| compound | space group | case | theory | remark | result |
|---|---|---|---|---|---|
| IrRh4 | I4/m | (110) surface, 4.2 Å film | r2SCAN | - | average DOS within approximately ±0.2 eV of the Fermi level 2.083 states/eV per atom |
| (100)-oriented perovskite OsNaO₃ surface | - | 10.7 Å film | r2SCAN | doubtful | average DOS within approximately ±0.2 eV of the Fermi level 0.283 states/eV per atom |
| (10-10)-oriented intermetallic La₂RuCo₃ surface | P6₃/mmc | 8.9 Å film | r2SCAN | - | average DOS within approximately ±0.2 eV of the Fermi level 0.774 states/eV per atom; spin polarisation near the Fermi level -29.57 %; maximum site-projected spin moment 1.947 μB |
| (100)-oriented intermetallic PtCu₃ surface | I4/mmm | 5.6 Å film | r2SCAN+D3(BJ)+SOC | - | average DOS within approximately ±0.2 eV of the Fermi level 0.386 states/eV per atom |
| Nb₄NiInC₂ (niobium nickel indium carbide) | P-6m2 | (11-20) face, 6.2 Å film | r2SCAN+rVV10 | - | average DOS within approximately ±0.2 eV of the Fermi level 0.622 states/eV per atom |
| (10-10)-oriented intermetallic Ba₂Ag surface | P-3m1 | 12.3 Å film | r2SCAN+SOC | doubtful | average DOS within approximately ±0.2 eV of the Fermi level 0.991 states/eV per atom |
| BaCaPt | P4/nmm | (001) surface, 16.1 Å film | PBEsol | - | average DOS within approximately ±0.2 eV of the Fermi level 0.393 states/eV per atom |
| UReB₄ (uranium rhenium boride) | Cmmm | (010) face, 9.3 Å film | rVV10+SOC | - | average DOS within approximately ±0.2 eV of the Fermi level 0.823 states/eV per atom |
| intermetallic Pt₃Ag₂ | I4/mmm | - | PBEsol | - | average DOS within approximately ±0.2 eV of the Fermi level 1.110 states/eV per atom |
| BaMg₂AgSi (barium magnesium silver silicide) | I4mm | (100) face, 6.8 Å film | rev-vdW-DF2 | - | average DOS within approximately ±0.2 eV of the Fermi level 0.638 states/eV per atom |
| intermetallic Sr₂PtZn | P2₁/m | - | HSE12 | - | average DOS within approximately ±0.2 eV of the Fermi level 0.405 states/eV per atom |
| Pt₂B (platinum boride) | - | (10-11) slab, about 10 Å thick, with Ni for the outermost Pt | HSE06 | - | average DOS within approximately ±0.2 eV of the Fermi level 0.280 states/eV per atom |
| Ir₃B₂ (iridium boride) | Fdd2 | (010) face, 6.0 Å film | LDA | - | average DOS within approximately ±0.2 eV of the Fermi level 0.824 states/eV per atom |
| Au2GeBi2 | P-1 | (010) surface, 12.0 Å film | LDA | - | average DOS within approximately ±0.2 eV of the Fermi level 0.452 states/eV per atom |
| In2AlBSb4 | Cm | - | r2SCAN | - | average DOS within approximately ±0.2 eV of the Fermi level 0.050 states/eV per atom |
| (110)-oriented intermetallic YSc₂Ni₃ surface | P4/mmm | 9.0 Å film | HSE06 | - | average DOS within approximately ±0.2 eV of the Fermi level 0.450 states/eV per atom |
| intermetallic Ti₃Mo₂ | - | (0001) slab, about 9 Å thick ({111} on the underlying cubic axes), with Mn for the outermost Ti | HSE06 | - | average DOS within approximately ±0.2 eV of the Fermi level 0.474 states/eV per atom |
| (010)-oriented intermetallic TiTaAl₄ surface | Cmcm | 12.2 Å film | r2SCAN | doubtful | average DOS within approximately ±0.2 eV of the Fermi level 0.387 states/eV per atom |
| (110)-oriented intermetallic Ta₂Nb₂Ru surface | I4/mmm | 4.5 Å film | HSE06 | - | average DOS within approximately ±0.2 eV of the Fermi level 0.894 states/eV per atom |
| (110)-oriented intermetallic Rh₈Al surface | I4/mmm | 5.7 Å film | PBEsol | - | average DOS within approximately ±0.2 eV of the Fermi level 1.480 states/eV per atom |
| NbVB (niobium vanadium boride) | I4/mmm | (001) face, 19.5 Å film | r2SCAN | - | average DOS within approximately ±0.2 eV of the Fermi level 0.642 states/eV per atom |
| intermetallic CaRh₂Al₂ | P4/mbm | - | vdW-DF3-opt1 | - | average DOS within approximately ±0.2 eV of the Fermi level 0.308 states/eV per atom |
| AlNbC₂ (aluminum niobium carbide) | R-3m | (11-20) face, 4.7 Å film | r2SCAN | - | average DOS within approximately ±0.2 eV of the Fermi level 0.412 states/eV per atom |
| Ga₄InAsSb₄ | R3m | - | BEEF-vdW | - | average DOS within approximately ±0.2 eV of the Fermi level 0.044 states/eV per atom |